Simulation summary

[r2SCAN+rVV10//rev-vdW-DF2] reaction Ru(CH3)Cp(CO)2* → Ru(CH3)(CO)2* + (Cp)* on Ru(0001) precovered with 1.9 (Cp) per nm², A = 1.59 nm² (remark: the same calculation in rev-vdW-DF2 missed its lab check on clean surfaces' barriers; only an estimate, as no saddle converged): E_TS − E_IS, with the adsorbed reactant as initial state = 0.52 eV, apparent activation energy relative to the gas-phase reactant = -2.85 eV
[r2SCAN-D4//rev-vdW-DF2] solid Pb(C13H22NS2)2 (C13H22NS2 has SMILES S=C([S-])N(C1CCCCC1)C1CCCCC1), P21/c molecular crystal with 4 formula units in the primitive unit cell (remark: the same calculation in rev-vdW-DF2 missed its lab check on differences between like compounds): electronic sublimation energy (no vibrational corrections) = 193.0 kJ mol⁻¹, latent heat of sublimation at 298 K, estimated by subtracting 2RT from the static energy = 188.0 kJ mol⁻¹, D4 contribution to ΔE_sub (static) = 125.7 kJ mol⁻¹
[r2SCAN molecular dynamics] WSe2 (monolayer), one impact of a neutral 25 eV Kr atom, incidence angle 0°, b = 0.51 Å from the topmost Se and b = 1.48 Å from W 1.7 Å below the top, T_slab = 0 K, depth below the uppermost host atom, negative above (remark: one trajectory, not a mean): potential energy change at 73.6 fs = 12.20 eV, potential energy change at 107 fs = 12.30 eV, potential energy change at 135.2 fs = 15.85 eV, potential energy change at 161.4 fs = 15.96 eV, potential energy change at 187.3 fs = 14.83 eV, potential energy change at 228.5 fs = 15.35 eV
[HSE06 on r2SCAN geometries] InP (F-43m), Si on P's site at the In core of the 90° Shockley partial, Burgers vector 1/6⟨112⟩, line along ⟨110⟩, glide plane (111), core structure: glide set, with the double-period reconstruction, one defect per 16.7 Å of line (remark: not checked against measurements): most stable charge state at the dislocation core with the Fermi level 64% of the way up the gap = 1 e, most stable charge state in the bulk with the Fermi level 64% of the way up the gap = -1 e, charge transition level ε(0/-1) in the bulk, relative to the VBM = 0.14 eV
[PBEsol on HSE06 geometries] α-Al2O3 (R-3c), Hf on Al's site next to Si on Al's site, charge -1, spin 1/2, about C3 symmetry, nucleus: Al with 6 O at 1.84 to 1.99 Å, 3.23 Å from the atom with the most spin, mean of 3 alike (remark: this charge is never the stable one; the isotropic part lacks core polarization): isotropic ²⁷Al HFCC = -3.21 MHz, ²⁷Al anisotropic hyperfine constant b (A∥ = a + 2b) = 0.50 MHz
[optB88-vdW//rev-vdW-DF2] reaction H2* → 2 H* on Al/Co-terminated CoAl(110) precovered with 7.7 Cl per nm², A = 0.91 nm² (remark: the same calculation in rev-vdW-DF2 missed its lab check on clean surfaces' barriers; the program warned about an electronic state): reverse activation barrier from the separately adsorbed products = 2.12 eV, apparent activation energy relative to the gas-phase reactant = 1.21 eV
[RPBE//r2SCAN+rVV10] β-Si3N4(0001) with NH2 and NH coverages of 6.0 and 6.0 nm⁻², etch step (*N)2(*NH)HfF + HCl(g) → (*N)2HfClF···*NH2 (HCl adding across the Hf-N back bond (to *NH); Hf in place of the reacting Si atom; the site also has a dative bond to *NH), in-plane cell area of 1.50 nm² (remark: not checked against measurements): E_rxn (product minus isolated reactants) = -0.69 eV
[LAK on r2SCAN geometries] In-Zn-O in the amorphous phase (In:Zn at. ratio 2:1), In atom (bonded to 4 O; 3.17 Å from the defect) at an O vacancy holding two H (charge 0; as two H on metals; the missing O was bonded to 4 In; nearest metals In at 1.9 Å, In at 2.1 Å, In at 2.4 Å, In at 2.6 Å and In at 3.4 Å) (remark: such values missed their lab check, which had only other elements; a learned potential made the glass; the sign means little, as η is near 1): ¹¹⁵In NMR quadrupolar coupling parameter C_Q = 258 MHz
[optB86b-vdW on r2SCAN geometries] hexagonal dipalladium silicide (Pd2Si) (#189), Ta_Pd defect, lowest-energy inequivalent site (remark: not checked against measurements): solution energy of Ta relative to bulk Ta and bulk Pd = 1.19 eV
[r2SCAN+rVV10] a shorted capacitor of polar (Pca21) Hf0.5Zr0.5O2 (111) between Pt(111) electrodes, 6 cation planes thick, ordered alloy, fcc Pt strained to fit the film, abrupt single-domain model, polarization counted from cubic fluorite, with 1 O removed for each outermost cation at its top interface, polarized away from the top interface (remark: the same calculation in HSE06 missed its lab check): electron barrier height for polarization directed away from the interface = 1.62 eV, φ_Bn at the interface where P points from the film into the electrode = 2.38 eV, hole injection barrier at the electrode from which the polarization points away = 3.00 eV, Schottky barrier for holes Φ_Bp (P toward the contact) = 2.25 eV
[binary-encounter-Bethe (BEB) theory on Hartree-Fock orbitals with an ωB97M-V threshold] gaseous VH4, name: vanadium tetrahydride (remark: not checked against measurements): electron-impact ionization rate constant (Maxwellian EEDF, T_e = 2 eV) = 1.1e-16 m³/s
[TASK on r2SCAN+rVV10 geometries] a shorted capacitor of polar (Pca21) Hf0.5Zr0.5O2 (001) between Ti-ended TiN(111) electrodes, 8 cation planes thick, ordered alloy, rock-salt TiN strained to fit the film, abrupt single-domain model, polarization counted from cubic fluorite, with Ta in place of the metal of the electrode's first plane at its top interface, polarized away from the top interface (remark: not checked against measurements; the film became distorted at an interface): out-of-plane electric field in the film (negative when opposite to the polarization) = -4.1 MV/cm
[PBEsol on r2SCAN geometries] cubic cobalt disilicide (CoSi2) (#225), vanadium incorporated on the Co sublattice, chemical potentials bounded by the elemental phases or spontaneous vacancy formation, competing compounds not considered (remark: not checked against measurements): solution energy of V under Co-rich conditions, relative to bulk V = 2.46 eV, solution energy of V under Si-rich conditions, relative to bulk V = 0.72 eV
[RPBE//r2SCAN+rVV10] initially bare ZrN(100), after replacing 1.2 N per nm² by 3 Cl each, reaction N(surface) + 3 HCl(g) → 3 Cl(surface) + NH3(g), 0.84 nm² cell (remark: not checked against measurements): mean reaction energy between zero coverage and this coverage = -3.76 eV
[optB88-vdW//rev-vdW-DF2] dissociation of adsorbed CO2 into CO* and O* on Al-terminated NiAl(100) (remark: the same calculation in rev-vdW-DF2 missed its lab check): E_TS − E_IS, with the adsorbed reactant as initial state = 0.56 eV, apparent activation energy relative to the gas-phase reactant = -1.66 eV
[RPA@PBEsol//r2SCAN+rVV10] 4H-SiC(0001)–H (one H per topmost Si) after Br substitution at 1.0 sites per nm², reaction H(surface) + HBr(g) → Br(surface) + H2(g), cell area 0.98 nm² (remark: r2SCAN+rVV10 missed its lab check on metals; on the hexagonally stacked one of this polytype's two terraces): mean reaction energy between zero coverage and this coverage = -0.93 eV